Calculated properties

At the r2SCAN+rVV10 level, the reaction Mo(cht)(CO)3 → Mo(cht)(CO)2* + CO (Mo(cht)(CO)3 = tricarbonyl(cycloheptatriene)molybdenum) on amorphous SiO$_{2}$ with 4.1 OH/nm² (1.45 nm² supercell) (remark: this method missed its lab check on barriers; one patch of a glass that a learned potential made; the slab has a lower form) shows an activation barrier (from the adsorbed state) of 1.83 eV and a transition-state energy (relative to the separated reactants) of 0.68 eV.
According to RPBE//r2SCAN+rVV10, the reaction SiH3(nBu) → C4H11Si* + H* (by C-H scission; SiH3(nBu) = butylsilane) on bare W(110) (1.13 nm² cell) (remark: r2SCAN+rVV10 missed its lab check on barriers; a lower path may exist) has an activation barrier (from the adsorbed state) of 1.13 eV and a transition-state energy (relative to the separated reactants) of -0.76 eV.